First-principles data

compound, space group, case, functional, theoretical E_gap [eV]
SnSi₂GeO₈, #115, (1+1) SL, LDA, 3.22